{"compound": "Li₄Sr₂YAlSiN₆", "space_group": "Cm", "method": "DFT (r2SCAN)", "modulus of rigidity (G) [GPa]": 58, "modulus of elasticity in tension [GPa]": 142}
{"compound": "CaGaAlSi", "space_group": "P3m1", "method": "DFT (r2SCAN)", "modulus of rigidity (G) [GPa]": 34, "modulus of elasticity in tension [GPa]": 86}
{"compound": "Cs₁₂(HF)(SH)₆(SeH)₄Te", "space_group": "Pm", "method": "r2SCAN+rVV10", "modulus of rigidity (G) [GPa]": 9, "modulus of elasticity in tension [GPa]": 24}
{"compound": "Ba2CoSbO6", "space_group": "Amm2", "method": "r2SCAN+U", "modulus of rigidity (G) [GPa]": 62, "modulus of elasticity in tension [GPa]": 159}